First-principles data

Formula, Symmetry, Case, Theory, Calculated band gap E_g [eV], measured
Hf₂Zr₂CN₃, Imm2, +1% biaxial strain in the (010) plane, DFT-PBE, 0.00, -
SiO₂, Fd3̄m, at 4.5 GPa, rev-vdW-DF2, 7.22, SiO2 (phase not stated) at ambient pressure: band gap 9.0 eV (indirect)
Sn₃S₅Se, P3m1, -, GLLB-SC, 1.56, -
BaPbTi₂O₆, Amm2, -, DFT-HSE06, 3.88, -